Simulation summary

Formula	Symmetry	Case	Method	Remark	Result
Al6P2As3Sb	P3m1	Se substituting for As (site 3 of 3), 1 in 12	r2SCAN	-	unit-cell parameter a 4.028 Å; unit cell dimension c 19.76 Å; average bond length at the dopant site (4 nearest neighbors) 2.555 Å; change in average atomic volume 0.230 %
Ta3Pd	Cmmm	(100) surface, 3.4 Å film	PBEsol	-	near-Fermi-level density of states (DOS, window half-width ≈ 0.2 eV) 1.371 states/eV per atom
triclinic ordered Cs1.75K0.25CdPb	No. 1	far pair	PBEsol	-	defect–defect interaction energy (negative if attractive) -0.006 eV
ZrNiB4	Cmmm	Pt substituting for Ni, 1 in 4	PBEsol	-	near-Fermi-level density of states (DOS, window half-width ≈ 0.4 eV) 0.289 states/eV per atom
monoclinic ordered In0.25Ga0.75P0.5As0.5	No. 8	-	PBEsol	-	mean atomic volume 22.6 Å³ per atom
monoclinic Fe2Nb2O7	No. 12	-	HSE06	doubtful: the run may have ended in a false, metastable or unconverged electronic or spin state	calculated E_g 1.14 eV
Sc2HfIr3	P4/mmm	(110) surface, 8.8 Å film	PBEsol	-	vacuum work function 4.27 eV
NaCuBrI	P3m1	(11-20) surface, 8.7 Å film	PBEsol	-	E_vac − E_VBM 4.59 eV